Task: estimate the MVS result for TiS (space group P-6m2) (+2.4% biaxial strain in the (11-20) plane, other dimensions held).
Answer: DOS within ~0.2 eV of E$_{F}$ 0.160 states/eV per atom and average electron speed at the Fermi level 2.323 10⁵ m/s

Task: estimate the PBEsol result for BeSe$_{2}$ (space group C2/m, monoclinic) (at a pressure of 2 GPa).
Answer: DOS within ~0.2 eV of E$_{F}$ 0.205 states/eV per atom, average electron speed at the Fermi level 4.527 10⁵ m/s and enthalpy difference with respect to the Pnnm structure 84.87 meV per atom

Task: estimate the LDA result for CuInSn (space group F-43m, cubic).
Answer: DOS within ~0.2 eV of E$_{F}$ 0.349 states/eV per atom, average electron speed at the Fermi level 11.82 10⁵ m/s, VRH shear modulus G 24.38 GPa, modulus of elasticity (Hill average) 66.20 GPa, second-order elastic constant C$_{11}$ 119.8 GPa and second-order elastic constant C$_{12}$ 56.45 GPa

Q: What does PBEsol give for Ru$_{3}$Al$_{2}$Si (space group Cmmm, orthorhombic) (under biaxial strain of +1.5% in the (100) plane)?
A: The DOS within ~0.2 eV of E$_{F}$ is 0.601 states/eV per atom, the strain energy is 7.388 meV per atom and the mean in-plane stress σ$_{∥}$ (positive = tensile) is 6.315 GPa.

Task: estimate the r²SCAN+rVV10 result for discandium carbide (space group P-3m1, trigonal) (under biaxial strain of -2.25% in the (0001) plane, other dimensions fixed).
Answer: DOS within ~0.2 eV of E$_{F}$ 0.693 states/eV per atom, average electron speed at the Fermi level 2.272 10⁵ m/s, strain energy 15.45 meV per atom and mean in-plane stress σ$_{∥}$ (positive = tensile) -6.414 GPa

Task: estimate the r²SCAN result for La$_{2}$Ru$_{2}$CPb$_{2}$ (space group C2/m, monoclinic) (at a pressure of 0.5 GPa).
Answer: DOS within ~0.2 eV of E$_{F}$ 0.515 states/eV per atom

Task: estimate the PBEsol result for La$_{2}$InTe (space group Cmcm, orthorhombic).
Answer: DOS within ~0.2 eV of E$_{F}$ 0.750 states/eV per atom

Task: estimate the OFR2 result for indium(II) selenide (space group I4/mmm, tetragonal) (under biaxial strain of +0.5% in the (001) plane).
Answer: DOS within ~0.2 eV of E$_{F}$ 0.099 states/eV per atom, strain energy 0.301 meV per atom and mean in-plane stress σ$_{∥}$ (positive = tensile) 0.603 GPa

Q: What does N12 give for PdSi (space group C2/m)?
A: The DOS within ~0.2 eV of E$_{F}$ is 0.270 states/eV per atom.

Task: estimate the r²SCAN result for Au$_{2}$Ag$_{3}$ (space group R-3m, rhombohedral).
Answer: DOS within ~0.2 eV of E$_{F}$ 0.256 states/eV per atom

Q: What does SCAN give for Mg4PtPd2Ag (space group R-3m)?
A: The DOS within ~0.2 eV of E$_{F}$ is 0.349 states/eV per atom.

Task: estimate the mBEEF result for Co3Pd2Si5 (space group P4/mmm).
Answer: DOS within ~0.2 eV of E$_{F}$ 0.674 states/eV per atom

Q: What does v2-sregTM give for LaZn$_{2}$GaAl (space group Imm2, orthorhombic) (under biaxial strain of +1% in the (001) plane, other dimensions fixed)?
A: The DOS within ~0.2 eV of E$_{F}$ is 0.299 states/eV per atom.

Task: estimate the optB86b-vdW result for MoAu$_{5}$ (space group Cmmm, orthorhombic) (at the lattice parameters of MoRh$_{5}$).
Answer: DOS within ~0.2 eV of E$_{F}$ 0.943 states/eV per atom, spin polarisation in the vicinity of the Fermi level 1.60 % and maximum atom-resolved spin moment 0.594 Bohr magnetons

Task: estimate the rMS-RPBEl result for LaNiAs (space group P63/mmc).
Answer: DOS within ~0.2 eV of E$_{F}$ 0.430 states/eV per atom

Task: estimate the PBEsol result for ZrMnZn3Hg (space group R3m) (+2.4% uniaxial strain along [0001], other dimensions held).
Answer: DOS within ~0.2 eV of E$_{F}$ 0.519 states/eV per atom, spin polarisation in the vicinity of the Fermi level -26.97 %, maximum atom-resolved spin moment 2.816 Bohr magnetons, strain energy 3.831 meV per atom and longitudinal stress in uniaxial tension (+) or compression (−) 2.923 GPa

Q: What does optB88-vdW give for Pt$_{2}$AgAuGa$_{4}$ (space group Pm, monoclinic) (under biaxial strain of +2% in the (010) plane)?
A: The DOS within ~0.2 eV of E$_{F}$ is 0.250 states/eV per atom.

Task: estimate the r²SCAN result for ScPt$_{5}$Sn$_{2}$ (space group I4/mmm, tetragonal).
Answer: DOS within ~0.2 eV of E$_{F}$ 0.408 states/eV per atom

Q: What does PBEsol give for LaAgS (space group P4/nmm, tetragonal)?
A: The DOS within ~0.2 eV of E$_{F}$ is 0.178 states/eV per atom.

Task: estimate the HSE06 result for Co$_{4}$Fe (space group R-3m, rhombohedral).
Answer: DOS within ~0.2 eV of E$_{F}$ 0.437 states/eV per atom, spin polarisation in the vicinity of the Fermi level -55.89 % and maximum atom-resolved spin moment 3.087 Bohr magnetons

Task: estimate the PBEsol result for Mn$_{2}$Fe$_{2}$Ni$_{3}$ (space group R3m, rhombohedral) (at a pressure of 15 GPa).
Answer: DOS within ~0.2 eV of E$_{F}$ 1.491 states/eV per atom, spin polarisation in the vicinity of the Fermi level -9.01 % and maximum atom-resolved spin moment 1.423 Bohr magnetons

Task: estimate the SG4 result for Mo5Ga2C3 (space group R-3m).
Answer: DOS within ~0.2 eV of E$_{F}$ 0.625 states/eV per atom

Task: estimate the PBEsol result for Cu$_{6}$Ga (space group R-3m, rhombohedral).
Answer: DOS within ~0.2 eV of E$_{F}$ 0.307 states/eV per atom

Task: estimate the HSE06 result for NiPd$_{5}$Si$_{3}$ (space group I-4m2, tetragonal).
Answer: DOS within ~0.2 eV of E$_{F}$ 0.343 states/eV per atom